Simulation summary

CuGaAsCl [Cc] | PET-OMAD-S (machine-learned potential) | lowest zone-centre optic mode frequency (negative when imaginary) 31.68 cm^-1
WMo2Si6 [C222] | PBEsol | lowest zone-centre optic mode frequency (negative when imaginary) 170.0 cm^-1
SnPtS4 [P2/m] | rev-vdW-DF2 | lowest zone-centre optic mode frequency (negative when imaginary) 100.2 cm^-1
CdZn2SSe2 [Cm] | Stillinger-Weber (force field) | lowest zone-centre optic mode frequency (negative when imaginary) 93.34 cm^-1
Sn2GeSi [C2/m] | PET-OMAD-S (machine-learned potential) | lowest zone-centre optic mode frequency (negative when imaginary) 32.16 cm^-1
MgCdZn2S4 [P3m1] | PBE | lowest zone-centre optic mode frequency (negative when imaginary) 43.04 cm^-1
ZrSnSe4 [P2/m] | LDA | lowest zone-centre optic mode frequency (negative when imaginary) 38.15 cm^-1
PtPdSi2 [Pmc21] | PET-OMAD-S (machine-learned potential) | lowest zone-centre optic mode frequency (negative when imaginary) 49.31 cm^-1
ordered InP0.5Sb0.5 [P3m1] | PET-OMat-S+D3(BJ) (machine-learned potential) | lowest zone-centre optic mode frequency (negative when imaginary) 34.31 cm^-1
CoCu [P-6m2] | PBEsol | lowest zone-centre optic mode frequency (negative when imaginary) 122.4 cm^-1
Mo2CSi [Pmn21] | SevenNet-0 (machine-learned potential) | lowest zone-centre optic mode frequency (negative when imaginary) 64.56 cm^-1
CoNiGeSi [P21/m] | MACE-MPA-0 (machine-learned potential) | lowest zone-centre optic mode frequency (negative when imaginary) 122.5 cm^-1
HfTi2N3 [P-3m1] | PBE | lowest zone-centre optic mode frequency (negative when imaginary) 139.0 cm^-1
Ru4Cu3Al3 [C2/m] | PET-OMat-S (machine-learned potential) | lowest zone-centre optic mode frequency (negative when imaginary) 39.95 cm^-1
MgCu3 [R-3m] | PET-OMAD-S (machine-learned potential) | lowest zone-centre optic mode frequency (negative when imaginary) 82.49 cm^-1
Cu2InAlO4 [P-3m1] | MACE-MPA-0+D3(BJ) (machine-learned potential) | lowest zone-centre optic mode frequency (negative when imaginary) 44.01 cm^-1
Ga4AlSb5 [R3m] | PBEsol | lowest zone-centre optic mode frequency (negative when imaginary) 32.93 cm^-1
TiNbGeSi3 [C2] | SevenNet-l3i5 (machine-learned potential) | lowest zone-centre optic mode frequency (negative when imaginary) 125.5 cm^-1
InGaS2 [P3m1] | MACE-MPA-0+D3(BJ) (machine-learned potential) | lowest zone-centre optic mode frequency (negative when imaginary) 22.98 cm^-1
Ag2Cu2Al [I4mm] | PBEsol | lowest zone-centre optic mode frequency (negative when imaginary) 95.99 cm^-1
LiZrSiP [P4/nmm] | LDA | lowest zone-centre optic mode frequency (negative when imaginary) 128.1 cm^-1
Ta2Nb2C3 [R3m] | MACE-MPA-0 (machine-learned potential) | lowest zone-centre optic mode frequency (negative when imaginary) 69.05 cm^-1
PtGe4 [P4/nbm] | PBEsol | lowest zone-centre optic mode frequency (negative when imaginary) 70.50 cm^-1
CoCuSi4 [R-3m] | PBE | lowest zone-centre optic mode frequency (negative when imaginary) 92.80 cm^-1
LiAgSe [P21] | PBEsol | lowest zone-centre optic mode frequency (negative when imaginary) 28.36 cm^-1
FePtNi2 [Pmmm] | SevenNet-l3i5 (machine-learned potential) | lowest zone-centre optic mode frequency (negative when imaginary) 77.10 cm^-1
CoAu3Cu2Sn6 [P-3m1] | PBEsol | lowest zone-centre optic mode frequency (negative when imaginary) 38.68 cm^-1
CoPdAs [Pnma] | PET-OMat-S (machine-learned potential) | lowest zone-centre optic mode frequency (negative when imaginary) 86.74 cm^-1
Fe2CoPd [P4/mmm] | PBE | lowest zone-centre optic mode frequency (negative when imaginary) 113.1 cm^-1
MoAsF [R3m] | PET-MAD-S 1.6+D3(BJ) (machine-learned potential) | lowest zone-centre optic mode frequency (negative when imaginary) 183.5 cm^-1
ScCu3In2O6 [C2/m] | MACE-MPA-0 (machine-learned potential) | lowest zone-centre optic mode frequency (negative when imaginary) 64.38 cm^-1
BiSb3Se3Te3 [Cm] | PET-OMat-S (machine-learned potential) | lowest zone-centre optic mode frequency (negative when imaginary) 38.37 cm^-1